DFT results

ZrTeSe4 in C2/m, No. 12, isolated sheet, layer count 1 / TM / ionisation energy 5.66 eV
W2S3Se in P21/m, sheet, 1 layer / rSCAN (remark: doubtful) / ionisation energy 5.99 eV